r2SCAN+rVV10 predicts that amorphous Ta$_2$O$_5$–Bi$_2$O$_3$–Al$_2$O$_3$–Nb$_2$O$_5$ (50 mol% Ta$_2$O$_5$, 30 mol% Bi$_2$O$_3$, 12 mol% Al$_2$O$_3$, 8 mol% Nb$_2$O$_5$) (remark: a learned potential made the glass) has a specific heat capacity in the harmonic approximation at 500 K of 0.345 J/g·K and a specific heat capacity in the harmonic approximation at 600 K of 0.357 J/g·K. r2SCAN+rVV10 predicts that amorphous Sb$_{40}$Te$_{35}$Ge$_{25}$ (remark: a learned potential made the glass) has a specific heat capacity in the harmonic approximation at 500 K of 0.221 J/g·K and a specific heat capacity in the harmonic approximation at 600 K of 0.222 J/g·K.